| Compound | Symmetry | System | Functional | Remark | Result |
|---|---|---|---|---|---|
| CuAl3Se5 | P1 | electrons | r2SCAN + spin-orbit coupling | - | thermopower at 900 K for a doping level of 1e+18 cm⁻³ -572 μV/K; thermopower at 900 K for a doping level of 1e+19 cm⁻³ -380 μV/K; thermopower at 900 K for a doping level of 1e+20 cm⁻³ -216 μV/K; thermopower at 900 K for a doping level of 1e+21 cm⁻³ -79 μV/K |
| AgAsGa₂Se₂ | I4̄m2 | free holes | r2SCAN + spin-orbit coupling | The undoped crystal's own electrons and holes change the coefficient by 10 μV/K or more up to 10¹⁹ per cm³ at 600 K and up to 10¹⁹ at 900 K, and the second set's often at heavier doping and lower temperature too. Those values, of which some even have their sign reversed, hang on the gap, and on giving electrons and holes the same relaxation time. r2SCAN usually makes a gap too narrow. HSE06 gives these bands a gap of 0.84 eV | thermopower at 900 K for a doping level of 1e+18 cm⁻³ -135 μV/K; thermopower at 900 K for a doping level of 1e+19 cm⁻³ 178 μV/K; thermopower at 900 K for a doping level of 1e+20 cm⁻³ 313 μV/K; thermopower at 900 K for a doping level of 1e+21 cm⁻³ 154 μV/K |
| AgGaTe₃Zn | Cm | free carriers (electrons) | HSE06 + spin-orbit coupling | - | thermopower at 900 K for a doping level of 1e+18 cm⁻³ -502 μV/K; thermopower at 900 K for a doping level of 1e+19 cm⁻³ -332 μV/K; thermopower at 900 K for a doping level of 1e+20 cm⁻³ -178 μV/K |
| O₄SiZn₂ phase III | - | free carriers (electrons) | r2SCAN + spin-orbit coupling | - | thermopower at 900 K for a doping level of 1e+18 cm⁻³ -512 μV/K; thermopower at 900 K for a doping level of 1e+19 cm⁻³ -316 μV/K; thermopower at 900 K for a doping level of 1e+20 cm⁻³ -140 μV/K |
| Ca₂O₇V₂ | P1̄ | free carriers (electrons) | HSE06 + spin-orbit coupling | The electrons are so heavy that they may hop rather than move in bands, which the calculation assumes | thermopower at 900 K for a doping level of 1e+18 cm⁻³ -890 μV/K; thermopower at 900 K for a doping level of 1e+19 cm⁻³ -692 μV/K; thermopower at 900 K for a doping level of 1e+20 cm⁻³ -493 μV/K; thermopower at 900 K for a doping level of 1e+21 cm⁻³ -294 μV/K |
| chalcopyrite In₀.₅Ga₀.₅As | - | free carriers (electrons) | HSE06 + spin-orbit coupling | - | thermopower at 900 K for a doping level of 1e+18 cm⁻³ -268 μV/K; thermopower at 900 K for a doping level of 1e+19 cm⁻³ -116 μV/K |
| NaMgBO3 | C2/c | electrons | HSE06 + spin-orbit coupling | - | thermopower at 900 K for a doping level of 1e+18 cm⁻³ -541 μV/K; thermopower at 900 K for a doping level of 1e+19 cm⁻³ -345 μV/K; thermopower at 900 K for a doping level of 1e+20 cm⁻³ -161 μV/K |
| Al₃B₄LaO₁₂ | R32 | free holes | r2SCAN + spin-orbit coupling | - | thermopower at 900 K for a doping level of 1e+18 cm⁻³ 763 μV/K; thermopower at 900 K for a doping level of 1e+19 cm⁻³ 565 μV/K; thermopower at 900 K for a doping level of 1e+20 cm⁻³ 367 μV/K; thermopower at 900 K for a doping level of 1e+21 cm⁻³ 177 μV/K |
| In₂MgSe₄ | R3̄m | free holes | r2SCAN + spin-orbit coupling | The undoped crystal's own electrons and holes change the coefficient by 10 μV/K or more up to 10¹⁹ per cm³ at 900 K, and the second set's often at heavier doping and lower temperature too. Those values, of which some even have their sign reversed, hang on the gap, and on giving electrons and holes the same relaxation time. r2SCAN usually makes a gap too narrow. HSE06 gives these bands a gap of 1.17 eV | thermopower at 900 K for a doping level of 1e+18 cm⁻³ -96 μV/K; thermopower at 900 K for a doping level of 1e+19 cm⁻³ 519 μV/K; thermopower at 900 K for a doping level of 1e+20 cm⁻³ 356 μV/K; thermopower at 900 K for a doping level of 1e+21 cm⁻³ 182 μV/K |
| B₆O₁₈Pb₈Zn | R3̄ | free holes | HSE06 + spin-orbit coupling | - | thermopower at 900 K for a doping level of 1e+18 cm⁻³ 767 μV/K; thermopower at 900 K for a doping level of 1e+19 cm⁻³ 568 μV/K; thermopower at 900 K for a doping level of 1e+20 cm⁻³ 370 μV/K; thermopower at 900 K for a doping level of 1e+21 cm⁻³ 177 μV/K |
| ordered CdTe₀.₅S₀.₅ | P4̄m2 | free carriers (electrons) | HSE06 + spin-orbit coupling | - | thermopower at 900 K for a doping level of 1e+18 cm⁻³ -385 μV/K; thermopower at 900 K for a doping level of 1e+19 cm⁻³ -199 μV/K; thermopower at 900 K for a doping level of 1e+20 cm⁻³ -71 μV/K |
| BaF₇P | P1̄ | free carriers (electrons) | r2SCAN + spin-orbit coupling | - | thermopower at 900 K for a doping level of 1e+18 cm⁻³ -577 μV/K; thermopower at 900 K for a doping level of 1e+19 cm⁻³ -380 μV/K; thermopower at 900 K for a doping level of 1e+20 cm⁻³ -192 μV/K; thermopower at 900 K for a doping level of 1e+21 cm⁻³ -57 μV/K |